Simulation summary

Q: What does r2SCAN+rVV10 give for TiSn3S3Se5 (Pm, monoclinic)?
A: The theoretical band gap is 0.5 eV.

Task: estimate the r²SCAN result for the (110) surface plane of NbV4Fe5 (P4/mmm, tetragonal) (5.9 Å thin film) (remark: doubtful).
Answer: theoretical band gap 0.0 eV

Q: What does GGA-PBEsol give for the (010) surface plane of Hf2NbWC4 (C2/m, monoclinic) (7.9 Å thin film)?
A: The theoretical band gap is 0.0 eV.

Task: estimate the GGA-PBEsol result for a (010) film of Sr2ScSbO6 (around 11 Å in thickness).
Answer: theoretical band gap 2.3 eV

Task: estimate the HSE result for the (001) surface plane of SrMgGe (Pnma, orthorhombic) (12.7 Å thin film).
Answer: theoretical band gap 0.2 eV

Q: What does DFT-LDA give for SbIn3S6 (P21/m, monoclinic)?
A: The theoretical band gap is 1.4 eV.

Q: What does HSE give for Ta2BP (P63/mmc, hexagonal)?
A: The theoretical band gap is 0.0 eV.

Task: estimate the HSE result for the (110) surface plane of chalcopyrite ZnSnN2 (I-42d, tetragonal) (6.7 Å thin film).
Answer: theoretical band gap 1.6 eV

Q: What does r²SCAN give for the (0001) surface plane of Ta4Mo (R-3m, rhombohedral) (9.4 Å thin film)?
A: The theoretical band gap is 0.0 eV.

Task: estimate the GGA-PBEsol result for the (100) surface plane of HgZn4S4Se (Imm2, orthorhombic) (7.8 Å thin film).
Answer: theoretical band gap 1.5 eV

Task: estimate the r²SCAN result for the (010) surface of GaAlB2P4 (Cm) (5.2 Å film) (remark: doubtful: the gap is so narrow that the bands may be crossed or inverted).
Answer: theoretical band gap 0.0 eV

Q: What does GGA-PBEsol give for the (10-10) surface plane of Y3NiZn2Al3 (P-62m, hexagonal) (12.0 Å thin film)?
A: The theoretical band gap is 0.0 eV.